DFT results

Compound	Space group	Functional	Formation enthalpy [eV per atom]
beta-MoGe2	I4/mmm	SCAN	-0.21